According to r²SCAN+rVV10, the reaction NiCp2 → Ni(C5H5)* + C5H5* (NiCp2 = bis(cyclopentadienyl)nickel) on bare Ru(0001) (1.01 nm² cell) (remark: crowded by its periodic images) has a Bader charge of the reacting Ru atom at the transition state of 0.07 e and a Bader charge of the reacting Ni atom at the transition state of 0.26 e.